Computed values

Task: estimate the DFT-PBEsol result for the (010) surface of HfCo6Ga5 (Cmmm) (12.2 Å film).
Answer: electron work function 5.02 eV

Q: What does MACE-MPA-0 (machine-learned potential) give for AlB3P2As2 (P3m1) (remark: doubtful: it relaxed to a cell whose proportions differ from the given one's by over 8%)?
A: The volume is 14.5 Å³ per atom.